Within MACE-MPA-0 (machine-learned potential), Ti₃Ni₂Ag₃ (P-62m, hexagonal) is found to have a ΔEf of -0.16 eV atom⁻¹.
GaInAs2 (R-3m) was studied in DFT-r2SCAN, where its ΔEf equals -0.09 eV atom⁻¹.
Within PET-MAD-S 1.6 (machine-learned potential), Zn4TeSe3 (P-43m) is found to have an incompressibility of 56 GPa.
Within DFT-r2SCAN, Sc₃YO₆ (R-3, rhombohedral) is found to have a mean clamped-ion dielectric constant of 4.177, an isotropically averaged refractive index n(λ → ∞) of 2.044 and a double refraction (ne − no) of 0.017.
ruthenium monoboride (Immm, orthorhombic) was studied in HISS, where its density of states N(E) averaged over approximately EF ± 0.2 eV equals 0.223 states/eV per atom and its avg. Fermi velocity vF equals 8.019 10⁵ m/s.
Within DFT-HSE06, SiGe (Imm2) (-2.4% biaxial strain in the (001) plane) is found to have a calculated band gap of 0.43 eV. Measurements on Si0.5Ge0.5 (alloy, amorphous) find an optical gap of 1.43 eV (film, hydrogenated a-Si,Ge:H, about 50 at.% Ge, magnetron sputtered, Tauc plot).
Na₆S₂Se (I4/mmm, tetragonal) was studied in DFT-PBEsol, where its static εr equals 7.0.
Y₂AgCu₃ (P4mm, tetragonal) was studied in DFT-r2SCAN, where its ΔEf equals -0.18 eV atom⁻¹.
Pt₂Cu₃ (R-3m, rhombohedral) was studied in EAM (force field), where its wavenumber of the lowest-lying optical phonon at the Brillouin zone centre (negative if imaginary) equals 40.19 cm-1.
Sr2Ca2SbBiO (I4mm) was studied in DFT-r2SCAN (remark: without LO-TO splitting), where its highest-frequency Γ mode without LO–TO splitting equals 297 cm-1.
Within DFT-r2SCAN, ordered HgSe₀.₅Te₀.₅ (P3m1, trigonal) (ε_[1-100] = +2.25%, uniaxial) is found to have a volume of 32.7 Å^3/atom.
Within DFT-HSE06, Mg2Zn5Se7 (R3m) (on the lattice of Mg2Zn5S7) is found to have a calculated smallest direct gap of 3.239 eV.
La₃AuGa₂ (P4/mmm, tetragonal) (biaxially strained by -2.25% in the (001) plane) was studied in optPBE-vdW, where its density of states N(E) averaged over approximately EF ± 0.2 eV equals 0.990 states/eV per atom, its strain-induced change in total energy equals 2.620 meV atom⁻¹ and its mean in-plane stress (negative in compression) equals -0.590 GPa.
Within DFT-PBEsol, Ta₂V (P4/nmm, tetragonal) (remark: without LO-TO splitting) is found to have a highest-frequency Γ mode without LO–TO splitting of 226 cm-1.
Hf₂TiSe₆ (R-3, rhombohedral) was studied in HSE06+D3(BJ) (remark: without LO-TO splitting), where its highest-frequency Γ mode without LO–TO splitting equals 274 cm-1.
CGeSi₆ (R3m, rhombohedral) was studied in MN12-SX, where its calculated band gap equals 0.00 eV.
Within MACE-MPA-0 (machine-learned potential), Sr2Ca2Ru4SiGe3 (I4mm) (remark: without LO-TO splitting) is found to have a highest-frequency Γ mode without LO–TO splitting of 332 cm-1.
bismuth diselenide (P-1, triclinic) was studied in HSE06+D3(BJ), where its calculated smallest direct gap equals 1.070 eV.
Co₂NiSi₃P₆ (C2, monoclinic) (biaxially strained by +2.4% in the (010) plane) was studied in DFT-r2SCAN, where its longest center-to-vertex distance in the Ni coordination polyhedron equals 2.206 Å and its perpendicular strain ε⊥ along the (010) normal equals -2.948 %.
ordered Sc₀.₅Al₀.₅N (R3m, rhombohedral) (under an applied pressure of 3 GPa) was studied in DFT-HSE06, where its calculated smallest direct gap equals 4.397 eV.
Within HISS+SOC, ordered Ge₀.₂₅Si₀.₇₅ (P3m1, trigonal) is found to have a calculated band gap of 1.04 eV.
CaZn₃Se₄ (R3m, rhombohedral) was studied in PET-MAD-S 1.6+D3(BJ) (machine-learned potential), where its volume equals 25.0 Å^3/atom.
Within DFT-r2SCAN, InGa₃P₃As (Amm2, orthorhombic) (ε_[001] = +0.5%, uniaxial) is found to have a calculated band gap of 1.30 eV.
Within DFT-PBEsol, In2Se (C2/m) (on the lattice of In2Te) is found to have a wavenumber of the lowest-lying optical phonon at the Brillouin zone centre (negative if imaginary) of 27.41 cm-1.